Simulation summary

Within harmonic transition-state theory on r²SCAN+rVV10//rev-vdW-DF2, the reaction cyclo[CH(SiH2)CHCHCHCH]* → cyclo[CH(SiH)CHCHCHCH]* + H* on Si/Ti-terminated C54-TiSi2(131) (axes a < b < c) (remark: the same calculation in rev-vdW-DF2 missed its lab check on barriers) is found to have a 300 °C reverse rate constant per site at unit coverages, log10(k/s⁻¹) of 6.4.